Simulation summary

According to HSE, a neutral vacant N site (site 3 of 8) in GaAl₇N₈ (gallium aluminum nitride) (Pm) (simulation box of 32 atoms) (remark: doubtful) has a net spin magnetic moment per cell of 0.500 μ_B and a maximum local spin moment of 0.045 μ_B.
According to GGA-PBE, a sheet of Ga₃SeS₂ has an avg. NN distance r_NN of 2.381 angstrom, a z_max − z_min of the atomic positions of 5.036 angstrom, a cell parameter a of 3.710 angstrom, a unit cell dimension b of 22.00 angstrom, an avg. distance from Se to its 3 NNs of 2.498 angstrom and an avg. distance from S to its 3 NNs of 2.373 angstrom.